Simulation summary

Calculations on Ba2Mg2CuP3 (space group P63/mmc) with r2SCAN yield a hull distance of 7 meV atom⁻¹, a cohesive energy of 3.73 eV/atom and a density of 4.08 g/cc.

Calculations on CuZnSnO4 (space group Imma, #74) with r2SCAN yield a hull distance of 40 meV atom⁻¹, a cohesive energy of 4.30 eV/atom, a density of 6.40 g/cc and a formation energy with SOC of -1.445 eV/atom.